At the r²SCAN level, monoclinic CuYMgAsP (Cm) shows a P–neighbour distance averaged over the 7 closest atoms of 2.680 Å and an As–neighbour distance averaged over the 7 closest atoms of 2.716 Å.